formula  space group  case  method  work function Φ [eV]
ZrMoN2  P-6m2  (11-20) surface, 7.3 Å film  PBEsol  3.8